Computed values

## Ti4Bi2Sb5As in Amm2, #38, -1.2% biaxial strain in the (010) plane
r2SCAN+D3(BJ)-ATM results
density of states within about 0.4 eV of the Fermi energy: 0.373 states/eV per atom
strain energy Es: 3.828 meV/atom
direction-averaged in-plane stress σip (positive for tension): -2.436 GPa

## Si3Sb4 in P63/m, #176
HSE06 hybrid DFT results
remark: doubtful
density of states within about 0.4 eV of the Fermi energy: 0.226 states/eV per atom